Relaxed structures from a DFT study of interstitial N at the Si core of the basal 90° Shockley partial in SiC (P63mc)

They can include metastable forms and reference structures, such as a clean host or a free molecule. Learned potentials proposed many of the starting structures, and made any amorphous part.

The defect in the dipole's cell (C448NSi448, charge -1), relaxed in r2SCAN:
897
Lattice="19.5304 -20.1947 -1.4829 17.7455 20.1947 1.5496 0 0 12.3107" pbc="T T T"
C 7.012 -2.98 -0.084
Si 5.334 -2.254 -0.098
C 19.107 -17.97 -0.007
Si 20.903 -17.346 -0.017
C 20.987 -15.452 0.002
C 15.691 -15.424 0.01
Si 17.463 -14.803 0.01
Si 22.778 -14.827 0.004
C 17.501 -12.908 0.023
C 22.817 -12.922 0.026
Si 15.737 -12.277 0.026
Si 21.043 -12.287 0.026
Si 26.39 -12.314 0.047
C 10.43 -10.417 0.026
C 15.737 -10.397 0.038
C 21.053 -10.392 0.04
Si 13.963 -9.78 0.038
Si 19.273 -9.76 0.042
Si 24.62 -9.748 0.047
C 8.648 -7.953 0.004
Si 10.42 -7.358 0.037
C 31.815 -5.318 0.048
Si 6.935 -4.854 -0.032
C 33.741 -2.812 0.025
Si 31.97 -2.147 0.026
C 26.4 -10.398 0.052
C 13.941 -7.9 0.052
C 19.25 -7.864 0.056
C 24.616 -7.834 0.057
C 29.974 -7.827 0.06
Si 15.696 -7.259 0.058
Si 21.023 -7.23 0.058
Si 26.401 -7.178 0.061
C 10.412 -5.508 0.06
C 15.643 -5.375 0.078
C 20.969 -5.34 0.07
C 26.388 -5.262 0.073
Si 12.138 -4.819 0.081
Si 17.391 -4.728 0.077
Si 22.741 -4.693 0.071
Si 28.197 -4.592 0.063
C 12.083 -2.934 0.125
C 17.274 -2.837 0.092
C 22.625 -2.8 0.079
C 28.197 -2.657 0.062
Si 15.48 -2.219 0.109
Si 20.799 -2.19 0.081
Si 26.276 -2.131 0.147
C 15.25 -0.334 0.134
C 20.585 -0.307 0.082
Si 18.776 0.321 0.093
Si 24.174 0.383 0.094
Si 10.32 -2.408 0.153
Si 13.426 0.278 0.187
C 9.896 -0.575 0.45
C 26.078 -0.28 0.364
C 8.309 -0.559 1.102
Si 7.89 -2.392 1.442
C 2.934 -0.319 1.429
Si 4.76 0.292 1.375
C 4.94 2.183 1.438
Si 6.779 2.767 1.442
Si 18.243 -17.335 1.534
C 23.659 -15.472 1.538
C 18.33 -15.442 1.545
Si 20.111 -14.813 1.544
Si 7.767 -7.352 1.536
C 7.78 -5.495 1.521
C 4.439 -2.876 1.453
Si 2.714 -2.214 1.462
C 34.888 -0.291 1.549
C 29.611 -0.195 1.496
Si 36.686 0.332 1.537
Si 31.408 0.384 1.533
C 31.584 2.276 1.55
C 6.822 4.676 1.496
Si 10.43 10.44 1.547
C 15.8 12.31 1.538
C 21.101 12.282 1.535
Si 17.584 12.932 1.534
Si 22.872 12.885 1.534
Si 12.242 12.976 1.54
C 17.645 14.824 1.517
C 22.909 14.763 1.513
Si 14.1 15.486 1.522
Si 19.435 15.452 1.509
C 19.557 17.349 1.481
Si 17.812 17.995 1.491
Si 14.832 -14.78 1.552
C 14.858 -12.895 1.563
C 20.153 -12.914 1.561
C 25.49 -12.946 1.578
Si 13.091 -12.276 1.564
Si 18.384 -12.284 1.564
Si 23.714 -12.296 1.57
C 13.089 -10.407 1.573
C 18.389 -10.395 1.578
C 23.726 -10.391 1.583
Si 11.314 -9.809 1.568
Si 16.614 -9.766 1.58
Si 21.942 -9.757 1.582
Si 27.292 -9.748 1.594
C 11.302 -7.946 1.576
C 16.588 -7.876 1.594
C 21.925 -7.856 1.595
C 27.297 -7.823 1.599
Si 13.054 -7.299 1.592
Si 18.352 -7.243 1.597
Si 23.704 -7.216 1.598
Si 29.082 -7.174 1.602
C 13.018 -5.425 1.615
C 18.293 -5.356 1.612
C 23.659 -5.324 1.608
C 29.099 -5.251 1.603
Si 9.542 -4.919 1.6
Si 14.752 -4.753 1.621
Si 20.053 -4.714 1.61
Si 25.441 -4.666 1.622
Si 30.927 -4.661 1.589
C 14.65 -2.86 1.647
C 19.931 -2.823 1.618
C 25.338 -2.789 1.648
C 31.004 -2.761 1.576
Si 18.125 -2.202 1.628
Si 23.496 -2.166 1.62
Si 34.67 -2.184 1.56
Si 29.207 -2.062 1.574
C 17.914 -0.317 1.632
C 23.262 -0.283 1.605
Si 21.442 0.334 1.607
C 10.509 2.085 1.645
C 15.937 2.202 1.632
C 21.258 2.226 1.6
C 26.441 2.36 1.606
Si 12.304 2.769 1.639
Si 17.702 2.837 1.613
Si 23.001 2.87 1.592
Si 33.358 2.88 1.551
Si 28.173 3.005 1.564
C 12.237 4.672 1.598
C 17.614 4.726 1.591
C 22.926 4.756 1.577
C 28.181 4.861 1.56
Si 8.628 5.288 1.561
Si 14.021 5.332 1.593
Si 19.381 5.364 1.583
Si 24.675 5.415 1.564
Si 29.949 5.446 1.564
C 8.638 7.219 1.555
C 13.992 7.239 1.573
C 19.339 7.257 1.568
C 24.646 7.292 1.563
C 29.955 7.318 1.572
Si 12.205 7.865 1.568
Si 17.56 7.879 1.569
Si 22.873 7.888 1.564
Si 28.181 7.917 1.571
C 12.208 9.778 1.553
C 17.551 9.771 1.554
C 22.858 9.763 1.555
Si 15.777 10.408 1.552
Si 21.091 10.394 1.551
Si 26.398 10.377 1.562
C 9.557 -3.088 1.664
Si 12.867 -2.26 1.673
Si 16.104 0.308 1.659
C 12.575 -0.378 1.754
Si 10.705 0.185 1.888
Si 26.621 0.523 1.97
Si 7.492 0.206 2.75
C 5.621 -0.36 2.884
Si 6.935 -4.854 3.045
C 7.012 -2.98 2.994
Si 5.334 -2.254 2.979
Si 2.074 0.32 2.978
Si 28.787 0.539 3.03
C 7.686 2.104 2.97
C 2.244 2.212 2.998
Si 4.057 2.826 2.986
Si 5.932 5.332 3.037
Si 22.07 15.421 3.044
C 16.898 17.363 3.036
C 19.106 -17.97 3.068
Si 20.902 -17.346 3.059
C 20.986 -15.452 3.079
C 15.691 -15.425 3.088
Si 17.462 -14.803 3.087
Si 22.778 -14.828 3.081
C 17.501 -12.908 3.101
C 22.816 -12.923 3.104
Si 15.736 -12.278 3.104
Si 21.043 -12.288 3.103
Si 26.39 -12.314 3.125
C 10.429 -10.417 3.103
C 15.737 -10.397 3.116
C 21.052 -10.393 3.118
C 26.4 -10.399 3.13
Si 13.963 -9.78 3.115
Si 19.272 -9.761 3.12
Si 24.62 -9.749 3.126
C 8.648 -7.952 3.08
C 13.941 -7.9 3.129
C 19.249 -7.865 3.134
C 24.615 -7.836 3.136
C 29.975 -7.829 3.141
Si 10.42 -7.358 3.114
Si 15.696 -7.259 3.135
Si 21.021 -7.232 3.136
Si 26.401 -7.183 3.141
C 10.412 -5.508 3.138
C 20.964 -5.342 3.148
C 31.814 -5.318 3.128
Si 22.735 -4.696 3.147
Si 28.176 -4.574 3.136
C 33.737 -2.811 3.103
C 28.16 -2.599 3.128
Si 31.963 -2.148 3.108
C 20.566 -0.303 3.143
C 32.227 -0.262 3.079
Si 34.027 0.348 3.083
C 34.205 2.239 3.088
C 23.854 2.256 3.141
C 29.011 2.395 3.097
Si 9.545 2.692 3.137
Si 20.358 2.849 3.138
Si 30.763 2.937 3.097
Si 25.563 2.965 3.134
C 9.529 4.626 3.117
C 14.935 4.71 3.136
C 20.276 4.737 3.121
C 25.544 4.829 3.111
C 30.814 4.815 3.101
Si 11.321 5.297 3.129
Si 16.71 5.353 3.128
Si 22.034 5.379 3.114
Si 27.303 5.456 3.104
C 11.312 7.22 3.109
C 16.671 7.252 3.11
C 21.996 7.267 3.104
C 27.296 7.321 3.107
Si 9.532 7.866 3.095
Si 14.886 7.873 3.109
Si 20.221 7.882 3.104
Si 25.521 7.905 3.103
C 9.538 9.787 3.086
C 14.883 9.772 3.094
C 20.208 9.767 3.092
C 25.512 9.77 3.1
Si 13.105 10.418 3.091
Si 18.439 10.403 3.09
Si 23.739 10.383 3.092
C 13.127 12.328 3.08
C 18.458 12.299 3.075
C 23.74 12.258 3.078
Si 14.92 12.946 3.076
Si 20.234 12.917 3.07
C 14.977 14.841 3.063
C 20.29 14.807 3.051
Si 16.778 15.466 3.054
C 15.643 -5.375 3.155
C 26.383 -5.271 3.153
Si 12.139 -4.819 3.158
Si 17.392 -4.727 3.154
C 12.083 -2.934 3.203
C 17.275 -2.835 3.169
C 22.611 -2.803 3.153
Si 10.32 -2.408 3.231
Si 15.481 -2.219 3.186
Si 20.789 -2.187 3.155
Si 26.192 -2.086 3.187
C 15.252 -0.334 3.209
Si 18.765 0.322 3.161
Si 23.994 0.358 3.199
C 13.244 2.171 3.189
C 18.603 2.215 3.151
Si 15.019 2.818 3.168
C 25.722 -0.259 3.321
Si 13.427 0.278 3.264
C 9.897 -0.575 3.528
C 8.31 -0.559 4.179
C 4.439 -2.876 4.531
Si 7.891 -2.392 4.519
Si 2.714 -2.214 4.54
C 2.934 -0.319 4.506
Si 4.76 0.292 4.452
C 4.94 2.183 4.516
Si 6.779 2.767 4.519
Si 18.246 -17.334 4.61
C 23.659 -15.472 4.615
C 18.332 -15.441 4.622
Si 14.831 -14.781 4.629
Si 20.112 -14.813 4.621
C 14.858 -12.895 4.641
C 20.153 -12.914 4.639
Si 13.091 -12.274 4.64
Si 18.385 -12.283 4.641
Si 23.713 -12.295 4.648
C 13.089 -10.406 4.65
Si 11.314 -9.808 4.645
Si 7.767 -7.352 4.614
C 7.78 -5.495 4.598
Si 34.667 -2.184 4.637
C 34.877 -0.291 4.621
C 29.6 -0.182 4.602
Si 36.681 0.332 4.611
Si 31.385 0.382 4.619
C 31.587 2.273 4.631
Si 33.356 2.878 4.63
Si 28.156 2.998 4.642
C 6.822 4.676 4.574
C 28.176 4.859 4.64
Si 8.628 5.287 4.638
Si 24.662 5.429 4.648
Si 29.945 5.442 4.642
C 8.638 7.219 4.633
C 19.339 7.258 4.646
C 24.641 7.302 4.642
Si 12.205 7.865 4.646
Si 17.56 7.879 4.646
Si 22.869 7.893 4.642
Si 28.18 7.917 4.648
C 12.208 9.777 4.631
C 17.551 9.771 4.632
C 22.856 9.766 4.633
Si 10.431 10.439 4.627
Si 15.777 10.408 4.63
Si 21.089 10.396 4.629
Si 26.398 10.378 4.639
C 15.8 12.31 4.616
C 21.1 12.283 4.612
Si 17.584 12.932 4.611
Si 22.872 12.886 4.612
Si 12.242 12.976 4.619
C 17.645 14.824 4.595
C 22.909 14.763 4.591
Si 14.098 15.487 4.601
Si 19.435 15.452 4.586
C 19.556 17.349 4.559
Si 17.811 17.995 4.569
C 18.01 19.891 4.554
C 25.49 -12.946 4.656
C 18.389 -10.394 4.656
C 23.725 -10.391 4.661
Si 16.614 -9.764 4.657
Si 21.942 -9.756 4.66
Si 27.293 -9.747 4.673
C 11.302 -7.945 4.654
C 16.588 -7.874 4.672
C 21.925 -7.854 4.673
C 27.297 -7.824 4.678
Si 13.054 -7.298 4.669
Si 18.351 -7.242 4.675
Si 23.704 -7.213 4.675
Si 29.079 -7.166 4.677
C 13.019 -5.424 4.693
C 18.293 -5.355 4.69
C 23.657 -5.319 4.686
C 29.09 -5.233 4.675
Si 9.542 -4.919 4.678
Si 14.752 -4.752 4.699
Si 20.052 -4.713 4.689
Si 25.438 -4.656 4.692
Si 30.921 -4.654 4.665
C 9.558 -3.088 4.741
C 14.651 -2.859 4.726
C 19.929 -2.82 4.697
C 25.325 -2.773 4.709
C 30.994 -2.757 4.651
Si 18.124 -2.2 4.706
Si 23.464 -2.156 4.699
Si 29.193 -2.031 4.652
C 17.913 -0.315 4.71
C 23.124 -0.288 4.703
Si 16.104 0.309 4.736
Si 21.371 0.335 4.697
C 10.51 2.085 4.723
C 15.935 2.202 4.709
C 21.232 2.231 4.682
C 26.413 2.384 4.666
Si 12.304 2.769 4.717
Si 17.699 2.837 4.691
Si 22.975 2.877 4.673
C 12.238 4.672 4.676
C 17.614 4.726 4.669
C 22.915 4.764 4.656
Si 14.022 5.331 4.671
Si 19.38 5.364 4.66
C 13.993 7.239 4.651
C 29.954 7.317 4.65
Si 12.868 -2.26 4.751
C 12.577 -0.377 4.832
Si 26.569 0.504 4.81
Si 10.706 0.185 4.965
Si 7.492 0.206 5.828
C 5.621 -0.36 5.961
C 7.686 2.104 6.048
C 19.108 -17.969 6.146
Si 20.903 -17.346 6.137
Si 6.935 -4.854 6.123
C 7.012 -2.98 6.072
Si 5.334 -2.254 6.057
Si 2.073 0.321 6.054
C 2.244 2.212 6.075
Si 4.057 2.826 6.063
Si 5.932 5.332 6.115
Si 20.234 12.918 6.148
C 14.977 14.841 6.141
C 20.29 14.807 6.129
Si 22.071 15.421 6.122
Si 16.778 15.466 6.132
C 16.896 17.364 6.113
C 20.987 -15.451 6.156
C 15.696 -15.421 6.165
Si 17.466 -14.801 6.164
Si 22.778 -14.827 6.159
C 17.503 -12.906 6.178
C 22.816 -12.922 6.182
Si 15.739 -12.274 6.179
Si 21.043 -12.287 6.181
Si 26.39 -12.314 6.202
C 10.429 -10.414 6.181
C 15.738 -10.394 6.192
C 21.052 -10.392 6.196
C 26.4 -10.397 6.208
Si 13.964 -9.779 6.192
Si 19.272 -9.76 6.197
Si 24.62 -9.747 6.203
C 8.648 -7.952 6.159
C 13.941 -7.899 6.206
C 19.249 -7.864 6.211
C 24.615 -7.832 6.213
C 29.973 -7.823 6.216
Si 10.42 -7.358 6.192
Si 15.697 -7.258 6.213
Si 21.021 -7.231 6.213
Si 26.4 -7.176 6.217
C 10.412 -5.508 6.215
C 15.644 -5.374 6.233
C 20.964 -5.34 6.226
C 26.382 -5.261 6.225
C 31.812 -5.316 6.203
Si 12.139 -4.819 6.236
Si 17.393 -4.726 6.233
Si 22.734 -4.694 6.228
Si 28.174 -4.559 6.213
C 17.277 -2.833 6.249
C 22.606 -2.803 6.239
C 33.735 -2.81 6.18
C 28.158 -2.582 6.205
Si 20.783 -2.184 6.239
Si 26.186 -2.062 6.232
Si 31.961 -2.146 6.183
C 20.537 -0.303 6.243
C 32.23 -0.261 6.158
C 25.668 -0.245 6.228
Si 34.027 0.349 6.16
Si 23.955 0.365 6.231
Si 28.712 0.525 6.162
C 18.594 2.216 6.234
C 34.211 2.24 6.164
C 23.843 2.264 6.21
C 28.999 2.387 6.171
Si 9.545 2.692 6.215
Si 15.02 2.818 6.247
Si 20.347 2.852 6.22
Si 30.756 2.929 6.171
Si 25.556 2.97 6.192
C 9.529 4.626 6.195
C 14.936 4.71 6.215
C 20.271 4.739 6.202
C 25.539 4.838 6.187
C 30.812 4.811 6.179
Si 11.322 5.297 6.206
Si 16.711 5.353 6.206
Si 22.027 5.383 6.194
Si 27.299 5.462 6.179
C 11.312 7.22 6.186
C 16.672 7.252 6.188
C 21.994 7.27 6.183
C 27.294 7.327 6.184
Si 9.532 7.866 6.173
Si 14.886 7.873 6.187
Si 20.219 7.883 6.183
Si 25.519 7.913 6.18
C 9.538 9.787 6.164
C 14.883 9.772 6.172
C 20.207 9.768 6.17
C 25.511 9.775 6.177
Si 13.105 10.418 6.169
Si 18.438 10.404 6.168
Si 23.738 10.385 6.17
C 13.128 12.328 6.158
C 18.458 12.3 6.152
C 23.739 12.259 6.155
Si 14.92 12.946 6.153
C 12.084 -2.934 6.28
Si 10.32 -2.408 6.309
Si 15.482 -2.218 6.265
C 15.255 -0.333 6.29
Si 13.428 0.279 6.342
Si 18.752 0.322 6.251
C 13.245 2.171 6.268
C 9.897 -0.575 6.605
C 8.31 -0.559 7.257
Si 4.76 0.292 7.529
C 4.438 -2.876 7.608
Si 7.891 -2.392 7.597
Si 2.714 -2.214 7.617
C 2.933 -0.318 7.583
Si 26.593 0.505 7.618
C 4.94 2.183 7.593
Si 6.779 2.767 7.597
C 19.556 17.349 7.636
Si 17.811 17.996 7.645
C 18.009 19.891 7.628
Si 18.249 -17.332 7.689
C 23.659 -15.472 7.693
C 18.333 -15.439 7.701
Si 14.845 -14.766 7.706
Si 20.113 -14.812 7.699
C 14.865 -12.885 7.717
C 20.154 -12.912 7.717
C 25.49 -12.946 7.734
Si 13.095 -12.27 7.717
Si 18.385 -12.282 7.72
Si 23.714 -12.294 7.725
C 13.09 -10.403 7.728
C 18.39 -10.393 7.734
C 23.726 -10.39 7.739
Si 11.314 -9.807 7.723
Si 16.614 -9.764 7.735
Si 21.943 -9.754 7.738
C 11.302 -7.944 7.732
C 21.927 -7.852 7.75
Si 7.767 -7.352 7.692
Si 13.054 -7.298 7.747
C 7.78 -5.495 7.676
C 29.091 -5.229 7.75
Si 30.923 -4.651 7.741
C 30.997 -2.753 7.728
Si 34.669 -2.184 7.713
Si 29.2 -2.023 7.736
C 34.885 -0.29 7.695
C 29.634 -0.174 7.698
Si 36.685 0.333 7.687
Si 31.416 0.388 7.703
C 31.602 2.28 7.704
C 26.425 2.39 7.717
Si 22.974 2.88 7.745
Si 33.367 2.883 7.704
Si 28.168 3.017 7.703
C 6.822 4.676 7.652
C 17.614 4.726 7.749
C 22.915 4.767 7.733
C 28.178 4.874 7.716
Si 8.628 5.288 7.716
Si 14.022 5.332 7.749
Si 19.38 5.365 7.741
Si 24.658 5.444 7.719
Si 29.95 5.451 7.718
C 8.637 7.219 7.711
C 13.993 7.24 7.729
C 19.34 7.258 7.725
C 24.639 7.312 7.719
C 29.956 7.323 7.727
Si 12.205 7.866 7.723
Si 17.56 7.879 7.725
Si 22.867 7.897 7.72
Si 28.18 7.921 7.724
C 12.207 9.778 7.709
C 17.551 9.771 7.71
C 22.855 9.769 7.711
Si 10.43 10.441 7.703
Si 15.777 10.408 7.708
Si 21.088 10.397 7.706
Si 26.398 10.379 7.717
C 15.801 12.31 7.694
C 21.099 12.284 7.69
Si 17.584 12.932 7.689
Si 22.871 12.886 7.69
Si 12.241 12.979 7.695
C 17.645 14.825 7.673
C 22.909 14.763 7.669
Si 14.097 15.488 7.678
Si 19.435 15.452 7.664
Si 27.292 -9.744 7.75
C 16.588 -7.874 7.75
C 27.297 -7.818 7.755
Si 18.352 -7.242 7.753
Si 23.706 -7.208 7.753
Si 29.079 -7.163 7.753
C 13.019 -5.424 7.771
C 18.294 -5.354 7.769
C 23.662 -5.313 7.764
Si 9.542 -4.919 7.755
Si 14.752 -4.752 7.776
Si 20.054 -4.712 7.769
Si 25.442 -4.644 7.764
C 9.558 -3.088 7.819
C 14.651 -2.859 7.803
C 19.932 -2.819 7.783
C 25.336 -2.757 7.776
Si 12.868 -2.26 7.828
Si 18.125 -2.2 7.79
Si 23.474 -2.151 7.774
C 17.913 -0.315 7.802
C 23.15 -0.28 7.779
Si 16.104 0.309 7.821
Si 21.384 0.337 7.78
C 10.51 2.085 7.801
C 15.935 2.202 7.79
C 21.234 2.232 7.76
Si 12.304 2.769 7.795
Si 17.699 2.837 7.774
C 12.238 4.672 7.754
C 12.577 -0.377 7.909
Si 10.706 0.185 8.043
Si 7.492 0.206 8.905
C 5.621 -0.36 9.039
C 7.012 -2.98 9.149
Si 5.334 -2.254 9.135
Si 2.074 0.321 9.132
C 7.686 2.104 9.125
Si 4.057 2.826 9.141
C 19.109 -17.969 9.225
Si 20.904 -17.346 9.215
C 20.987 -15.451 9.235
C 15.698 -15.418 9.244
Si 17.468 -14.799 9.243
Si 22.778 -14.827 9.236
C 8.648 -7.952 9.237
Si 6.935 -4.854 9.201
C 32.263 -0.26 9.237
C 25.772 -0.238 9.187
Si 34.047 0.349 9.238
Si 28.901 0.601 9.237
C 2.244 2.213 9.153
C 34.215 2.242 9.243
C 29.058 2.454 9.232
Si 25.557 3.006 9.229
Si 30.799 2.97 9.24
Si 5.931 5.333 9.193
C 9.537 9.788 9.241
C 14.883 9.772 9.249
C 20.208 9.767 9.248
Si 13.105 10.418 9.246
Si 18.439 10.404 9.246
Si 23.738 10.385 9.248
C 13.128 12.329 9.235
C 18.458 12.299 9.23
C 23.739 12.259 9.233
Si 14.92 12.946 9.23
Si 20.234 12.918 9.226
C 14.977 14.841 9.217
C 20.29 14.807 9.206
Si 22.071 15.421 9.2
Si 16.778 15.466 9.209
C 16.897 17.363 9.19
C 17.503 -12.905 9.257
C 22.817 -12.922 9.259
Si 15.74 -12.274 9.259
Si 21.043 -12.286 9.259
Si 26.39 -12.313 9.28
C 10.43 -10.414 9.259
C 15.738 -10.394 9.272
C 21.053 -10.391 9.274
C 26.4 -10.397 9.285
Si 13.964 -9.779 9.271
Si 19.273 -9.759 9.275
Si 24.621 -9.745 9.281
C 13.941 -7.899 9.284
C 19.251 -7.863 9.289
C 24.617 -7.829 9.29
C 29.974 -7.826 9.29
Si 10.42 -7.358 9.27
Si 15.696 -7.259 9.291
Si 21.024 -7.228 9.291
Si 26.401 -7.171 9.295
C 10.412 -5.508 9.293
C 15.644 -5.375 9.311
C 20.97 -5.338 9.304
C 31.815 -5.316 9.279
C 26.385 -5.25 9.302
Si 12.139 -4.819 9.313
Si 17.392 -4.727 9.311
Si 22.742 -4.688 9.307
Si 28.182 -4.562 9.291
C 17.275 -2.835 9.328
C 22.625 -2.795 9.324
C 33.741 -2.812 9.257
C 28.171 -2.585 9.283
Si 15.481 -2.219 9.344
Si 20.797 -2.185 9.322
Si 26.224 -2.063 9.297
Si 31.969 -2.144 9.26
C 20.575 -0.302 9.336
Si 18.77 0.323 9.338
Si 24.028 0.374 9.283
C 13.244 2.171 9.346
C 18.604 2.216 9.315
C 23.861 2.269 9.277
Si 9.545 2.692 9.293
Si 15.019 2.818 9.325
Si 20.358 2.85 9.302
C 9.529 4.626 9.272
C 14.935 4.71 9.293
C 20.276 4.738 9.283
C 30.831 4.84 9.255
C 25.54 4.859 9.25
Si 11.321 5.297 9.284
Si 16.71 5.353 9.285
Si 22.033 5.381 9.274
Si 27.303 5.472 9.253
C 11.311 7.22 9.264
C 16.671 7.252 9.266
C 21.997 7.269 9.263
C 27.296 7.333 9.262
Si 9.531 7.867 9.25
Si 14.885 7.873 9.265
Si 20.221 7.883 9.262
Si 25.52 7.911 9.261
C 25.511 9.774 9.257
C 12.083 -2.934 9.358
Si 10.32 -2.408 9.386
C 15.251 -0.334 9.37
Si 13.426 0.278 9.421
C 9.896 -0.575 9.683
C 8.309 -0.559 10.334
Si 26.851 0.672 10.294
Si 4.76 0.292 10.607
C 4.438 -2.876 10.686
Si 7.89 -2.392 10.675
Si 2.714 -2.214 10.695
C 2.933 -0.318 10.661
C 4.94 2.183 10.671
C 26.445 2.424 10.727
Si 6.779 2.767 10.675
C 6.822 4.676 10.729
C 22.909 14.763 10.747
Si 19.435 15.452 10.742
C 19.557 17.349 10.714
Si 17.812 17.996 10.723
C 18.011 19.892 10.706
Si 18.249 -17.333 10.768
C 23.659 -15.472 10.771
C 18.333 -15.44 10.779
Si 14.834 -14.778 10.784
Si 20.113 -14.812 10.778
C 14.859 -12.893 10.795
C 20.154 -12.913 10.795
C 25.49 -12.946 10.811
Si 13.093 -12.271 10.797
Si 18.385 -12.282 10.798
Si 23.714 -12.295 10.803
C 13.089 -10.404 10.807
C 18.39 -10.393 10.812
C 23.726 -10.39 10.815
Si 11.314 -9.808 10.802
Si 16.614 -9.764 10.814
Si 21.944 -9.753 10.815
Si 27.292 -9.745 10.827
C 11.302 -7.945 10.81
C 16.588 -7.874 10.828
C 21.931 -7.849 10.828
C 27.297 -7.82 10.831
Si 7.767 -7.352 10.769
Si 13.054 -7.299 10.825
Si 18.352 -7.242 10.831
Si 23.712 -7.204 10.831
Si 29.082 -7.17 10.828
C 7.78 -5.495 10.754
C 13.018 -5.424 10.848
C 18.294 -5.355 10.846
C 23.673 -5.304 10.842
C 29.098 -5.243 10.825
Si 9.542 -4.919 10.833
Si 20.055 -4.713 10.845
Si 30.927 -4.656 10.818
Si 25.457 -4.63 10.849
C 31.003 -2.758 10.804
Si 34.672 -2.184 10.791
Si 29.207 -2.034 10.816
C 34.892 -0.29 10.778
C 29.693 -0.175 10.764
Si 36.689 0.333 10.768
Si 31.453 0.393 10.774
C 21.259 2.229 10.841
C 31.603 2.287 10.784
Si 23.001 2.872 10.826
Si 33.37 2.887 10.786
Si 28.191 3.047 10.769
C 12.237 4.672 10.831
C 17.615 4.726 10.827
C 22.927 4.759 10.814
C 28.189 4.889 10.793
Si 8.628 5.288 10.793
Si 14.021 5.332 10.827
Si 19.381 5.364 10.818
Si 24.673 5.423 10.806
Si 29.958 5.46 10.794
C 8.637 7.219 10.788
C 13.992 7.24 10.806
C 19.339 7.258 10.803
C 24.646 7.298 10.803
C 29.959 7.328 10.805
Si 12.205 7.866 10.801
Si 17.56 7.879 10.802
Si 22.872 7.891 10.8
Si 28.182 7.921 10.804
C 12.207 9.778 10.786
C 17.551 9.771 10.788
C 22.857 9.765 10.789
Si 10.43 10.441 10.779
Si 15.777 10.408 10.785
Si 21.09 10.395 10.784
Si 26.398 10.379 10.795
C 15.801 12.31 10.771
C 21.1 12.283 10.768
Si 17.584 12.932 10.767
Si 22.872 12.886 10.768
Si 12.242 12.978 10.771
C 17.645 14.824 10.75
Si 14.099 15.487 10.755
Si 14.752 -4.753 10.854
C 9.557 -3.088 10.897
C 14.649 -2.86 10.881
C 19.932 -2.822 10.857
C 25.38 -2.715 10.873
Si 12.867 -2.26 10.906
Si 18.126 -2.202 10.865
Si 23.511 -2.148 10.86
C 17.916 -0.317 10.876
C 23.28 -0.27 10.872
Si 16.105 0.308 10.897
Si 21.45 0.338 10.867
C 10.509 2.085 10.878
C 15.937 2.202 10.867
Si 12.303 2.769 10.873
Si 17.702 2.837 10.851
C 12.575 -0.378 10.987
Si 10.704 0.185 11.121
N 27.25 0.027 11.813
Si 7.492 0.206 11.983
C 5.621 -0.36 12.117
Si 2.075 0.321 12.211
C 7.686 2.104 12.203
C 2.244 2.213 12.231
Si 4.057 2.826 12.219
C 32.262 -0.261 12.32
Si 34.048 0.348 12.32
Si 28.87 0.514 12.255
C 34.214 2.241 12.323
C 28.998 2.378 12.317
Si 25.611 2.919 12.334
Si 30.763 2.94 12.322
C 9.529 4.626 12.35
C 25.565 4.802 12.338
C 30.813 4.816 12.332
Si 5.932 5.333 12.27
Si 22.036 5.377 12.35
Si 27.308 5.463 12.337
C 11.311 7.22 12.341
C 16.671 7.252 12.344
C 21.997 7.265 12.339
C 27.297 7.326 12.341
Si 9.532 7.867 12.328
Si 14.885 7.873 12.342
Si 20.222 7.882 12.339
Si 25.523 7.91 12.339
C 9.538 9.788 12.318
C 14.883 9.772 12.327
C 20.208 9.766 12.326
C 25.512 9.772 12.334
Si 13.105 10.418 12.323
Si 18.439 10.403 12.323
Si 23.739 10.384 12.326
C 13.127 12.329 12.312
C 18.458 12.299 12.308
C 23.74 12.258 12.311
Si 14.92 12.946 12.308
Si 20.235 12.917 12.304
C 14.977 14.841 12.295
C 20.29 14.807 12.284
Si 22.07 15.421 12.277
Si 16.779 15.466 12.287
C 16.899 17.363 12.268
C 13.244 2.171 12.423
C 18.609 2.215 12.388
C 23.892 2.26 12.364
Si 9.545 2.692 12.37
Si 15.019 2.818 12.402
Si 20.364 2.848 12.375
C 14.935 4.71 12.37
C 20.278 4.736 12.358
Si 11.321 5.297 12.361
Si 16.71 5.353 12.362
C 18.012 19.891 13.786
